formula, system, theory, remark, result
"HfO2(-111) (monoclinic, fluorinated, F coverage 18.3 nm⁻²)", "N atom (bonded to 2 C and Sn, and to Hf of the surface; one of 2 alike) of intact adsorbed Sn(NMe2)4, coverage 0.76 per nm²", r2SCAN ΔSCF on r2SCAN+rVV10 geometries, "its lab check passed, but had no case like this; the surface is metastable, as it has a lower form; a bond of the surface opens", "N 1s core-level binding energy (CLBE, from the surface's pre-adsorption vacuum level, aligned to one measured peak) 406.04 eV"
hydroxylated m-ZrO2(-111) slab with 4.5 bridge-bonded OH per nm² of surface, "N atom (in C7H11NZr; bonded to 2 C and Zr, and to Zr of the surface) of the adsorbed product of the step O-H* + O-Zr(C5H5)(NMe2)2* → (O)2Zr(C5H5)(NMe2)* + HNMe2 (earlier: ZrCp(NMe2)3 binds at O-H and loses NMe2 as HNMe2), coverage 0.75 per nm²", PBEsol ΔSCF on r2SCAN+rVV10 geometries, "its lab check passed, but had no case like this; the product may have lower forms", "N 1s core-level binding energy (CLBE, from the surface's pre-adsorption vacuum level, aligned to one measured peak) 402.75 eV"
clean TiN(100) surface, "surface N atom (bonded to 5 Ti, and to Ti of the adsorbate; level with the adsorbate-free surface's top heavy atom) beside the adsorbed product of the step TiCl3* → TiCl2* + Cl* (earlier: TiCl4 dissociates at its bond to Cl), coverage 0.86 per nm²", PBEsol ΔSCF on r2SCAN+rVV10 geometries, "its lab check passed, but had no case like this; the product may have lower forms", "N 1s core-level binding energy (CLBE, Fermi-level reference, aligned to one measured peak) 397.60 eV; N 1s binding energy shift relative to the substrate peak 0.17 eV"
amorphous Si3N4 with 4.3 F and 4.3 NH per nm², "surface N atom (bonded to H and 2 Si, and to Hf of the adsorbate; 0.8 Å below the adsorbate-free surface's top heavy atom) beside intact adsorbed HfCl4, coverage 0.86 per nm²", r2SCAN ΔSCF on r2SCAN+rVV10 geometries, "its lab check passed, but had no case like this; one small patch, and a learned potential made the glass; the surface is metastable, as it has a lower form", "N 1s core-level binding energy (CLBE, from the surface's pre-adsorption vacuum level, aligned to one measured peak) 403.45 eV; N 1s binding energy shift relative to the substrate peak 0.64 eV; initial-state component of the N 1s binding energy shift with respect to the substrate line 0.52 eV; final-state (screening) contribution to the N 1s binding energy shift from the substrate line 0.12 eV"
OH-terminated α-cristobalite SiO2(101) bearing 4.9 single Si–OH groups per square nanometer, "N atom (in H5N2Si; bonded to H, N and Si) of the adsorbed product of the step O-SiH3* + N2H4 → O-SiH2(NHNH2)* + H2 (earlier: SiH3(NiPr2) binds at O-H and loses NiPr2 as HNiPr2), coverage 0.61 per nm²", r2SCAN ΔSCF on r2SCAN+rVV10 geometries, "its lab check passed, but had no case like this; the product may have lower forms", "N 1s core-level binding energy (CLBE, from the surface's pre-adsorption vacuum level, aligned to one measured peak) 405.33 eV"